compound, system, theory, remark, E_TS relative to the separated reactants [eV], activation barrier from the adsorbed state [eV], "shift of the transition-state energy by the inhibitor, inhibited less uninhibited surface, each at its best site [eV]"
surface-hydroxylated (-111)-oriented monoclinic HfO2 carrying 2.3 terminally bound and 2.3 bridged OH per nm², "reaction MoCl5 → MoCl4* + Cl* at a full inhibitor layer of aniline (bound by aniline + OH* → C6H6N* + H2O; 4.6 per nm²), 1.31 nm² cell", rev-vdW-DF2//r²SCAN+rVV10, "not checked against measurements; from a constrained structure, not a true saddle", 5.62, 6.16, 8.09